{"formula": "bixbyite In2O3", "sg": "Ia-3", "case": "C on O's site next to a vacancy of O, charge +1, spin 1/2, about C1 symmetry, nucleus: In with 1 C at 2.11 Å and 4 O at 2.11 to 2.26 Å, 2.11 Å from the atom with the most spin", "xc": "PBEsol on HSE06 geometries", "remark": "this charge is never the stable one; the isotropic part lacks core polarization", "¹¹⁵In isotropic hyperfine constant [MHz]": -292, "¹¹⁵In anisotropic HF coupling A_aniso (A∥ = A_iso + 2A_aniso) [MHz]": 3.64}
{"formula": "InGaZnO4", "sg": "P2/m", "case": "Mn on the Ga site (Mn_Ga), Ga and Zn ordered in rows, charge +1, spin 3/2, about Cs symmetry, nucleus: In with 6 O at 2.15 to 2.33 Å, 3.65 Å from the atom with the most spin", "xc": "HSE06", "remark": "the isotropic part lacks core polarization", "¹¹⁵In isotropic hyperfine constant [MHz]": 7.34, "¹¹⁵In anisotropic HF coupling A_aniso (A∥ = A_iso + 2A_aniso) [MHz]": 0.96}